DFT results

When the (010) surface of alpha-AgF2 (Pbca) (ending in F over Ag) is calculated with r²SCAN, the surface formation energy is 0.60 J/m^2.
We ran r²SCAN on the (112̄) surface of La₁₁V₄O₂₆ (#2) (top layer 6 O, then 2 O) and found that its surface formation energy is 0.68 J/m^2.
We ran r²SCAN on the (100) surface of YCoGe (Pnma) (ending in Y over Co) and found that its surface formation energy is 1.66 J/m^2.
When the (010) surface of Ba₈SrMg₂ (#12) (top layer Ba₈SrMg₂, then Ba₈SrMg₂) is calculated with r²SCAN, the surface formation energy is 0.31 J/m^2.
When the (100) surface of Sr₂LaPt (#129) (top layer Sr₂LaPt, then Sr₂LaPt) is calculated with r²SCAN, the surface formation energy is 0.65 J/m^2.
We ran r²SCAN on the (100) surface of 6H-perovskite Ba₃CaSb₂O₉ (top layer 2 O, then O) and found that its surface formation energy is 1.15 J/m^2.
We ran r²SCAN on the (100) surface of BaSeO4 (Pnma) (ending in O over Ba) and found that its surface formation energy is 0.59 J/m^2.
We ran r2SCAN+rVV10 on the (101) surface of Rb₂C₆O₄Br₂·2H₂O (#14) (top layer Br, then half a layer of H and O) and found that its surface formation energy is 0.25 J/m^2.
We ran r²SCAN on the (001) surface of Sc₂Rh₄InAl (#123) (top layer half a layer of ScIn, then 2 Rh) and found that its surface formation energy is 2.15 J/m^2.
We ran r²SCAN on the (110) surface of Heusler Pd2MnAl (Fm-3m) (ending in Pd2MnAl over Pd2MnAl) and found that its surface formation energy is 1.42 J/m^2.
We ran r²SCAN on the (100) surface of CdSiN₂ (#33) (top layer N, then CdSi) and found that its surface formation energy is 1.73 J/m^2.
When the (100) surface of rubidium cadmium bromide (#62) (top layer Br, then Rb) is calculated with r2SCAN+rVV10, the surface formation energy is 0.32 J/m^2.
We ran r²SCAN on the (100) surface of Gd2Au2Sn (P4/mbm) (ending in half a plane of Sn over Au) and found that its surface formation energy is 1.04 J/m^2.
When the (001) surface of Ba₃Te₄O₁₁ (#2) (top layer O (out of BaO₃), then Te, BaO₂ (out of BaO₃) and O) is calculated with r²SCAN, the surface formation energy is 0.45 J/m^2.
When the (101̄) surface of GaRuO₄ (#14) (top layer 2 O, then GaRu) is calculated with r²SCAN, the surface formation energy is 1.24 J/m^2.
We ran r2SCAN+rVV10 on the (100) surface of Ag₂SnSe₂S (#36) (top layer Se, then Ag) and found that its surface formation energy is 0.25 J/m^2.
When the (010) surface of ordered Cd₀.₅Zn₀.₅S (#8) (top layer CdZnS₂, then CdZnS₂) is calculated with r²SCAN, the surface formation energy is 0.47 J/m^2.
When the (101̄) surface of SnRuTe (#14) (top layer Sn, then Te) is calculated with r²SCAN, the surface formation energy is 0.95 J/m^2.
When the (21-34) surface of Bi6TeO12 (R-3) (ending in 2 O over 2 O and Bi6TeO4) is calculated with r²SCAN, the surface formation energy is 0.65 J/m^2.
We ran r²SCAN on the (0001) surface of K₂SrNb₆Cl₁₈ (#148) (top layer half a layer of Sr, then KCl₃) and found that its surface formation energy is 0.22 J/m^2.
When the (110) surface of Ca₂Pd₂Al (#15) (top layer Ca, then Pd) is calculated with r²SCAN, the surface formation energy is 0.94 J/m^2.
When the (110) surface of half-Heusler ErAuSn (#216) (top layer ErAuSn, then ErAuSn) is calculated with r²SCAN, the surface formation energy is 1.41 J/m^2.
When the (010) surface of GeSiS₃ (#14) (top layer S, then Ge) is calculated with r2SCAN+rVV10, the surface formation energy is 0.27 J/m^2.
When the (001) surface of ordered Sr₀.₅Ca₀.₅N (#12) (top layer Ca, then N) is calculated with r²SCAN, the surface formation energy is 0.68 J/m^2.